Computed values

crystal, symmetry, system, functional, remark, result
rhombohedral SrLaSbTe, "R3m, no. 160", vacant lanthanum site, HSE06 hybrid DFT, further charges may be stable, (2+/3+) CTL above the VBM 0.14 eV; (2+/3+) CTL below the CBM 0.77 eV; (1+/2+) CTL above the VBM 0.23 eV; (1+/2+) CTL below the CBM 0.68 eV; (3−/1+) CTL above the VBM 0.68 eV; (3−/1+) CTL below the CBM 0.23 eV
rhombohedral tetraaluminium tricarbide, -, native carbon interstitial, r²SCAN with HSE06 band edges, -, (2+/4+) CTL above the VBM 0.08 eV; (2+/4+) CTL below the CBM 2.08 eV; (1+/2+) CTL above the VBM 0.34 eV; (1+/2+) CTL below the CBM 1.82 eV; (0/1+) CTL above the VBM 0.92 eV; (0/1+) CTL below the CBM 1.24 eV
Ba2MgSi2O7, P-421m, K on Ba's site, r²SCAN with HSE06 band edges, further charges may be stable, (1−/0) CTL above the VBM 1.56 eV; (1−/0) CTL below the CBM 4.71 eV
CuSbS3, R-3, Tb on Cu's site, HSE06 hybrid DFT, further charges may be stable; 4f levels left out, (1+/2+) CTL above the VBM 0.83 eV; (1+/2+) CTL below the CBM 0.04 eV; (0/1+) CTL above the VBM 0.87 eV; (0/1+) CTL below the CBM 0.00 eV
monoclinic InGaZnO₄ (indium gallium zinc oxide), "P2/m, no. 10", "tin dopant on a gallium site paired with a zinc-on-gallium antisite defect, compositionally ordered alloy", PBE0, -, (0/1+) CTL above the VBM 0.56 eV
cubic La₃Au₃Bi₄, "I-43d, no. 220", hydrogen interstitial, DD-RSH-CAM, -, (0/1+) CTL above the VBM 0.57 eV; (0/1+) CTL below the CBM 0.00 eV
cubic Cu₂O (red copper oxide), "Pn-3m, no. 224", manganese dopant on a copper site, HSE06 hybrid DFT, further charges may be stable, (0/1+) CTL above the VBM 1.37 eV; (0/1+) CTL below the CBM 0.66 eV
orthorhombic Mg₂SnGeN₄, "Pmn2₁, no. 31", vacant tin site, r²SCAN with HSE06 band edges, further charges may be stable, (0/1+) CTL above the VBM 1.82 eV; (0/1+) CTL below the CBM 0.91 eV; (1−/0) CTL above the VBM 2.10 eV; (1−/0) CTL below the CBM 0.63 eV; (2−/1−) CTL above the VBM 2.12 eV; (2−/1−) CTL below the CBM 0.61 eV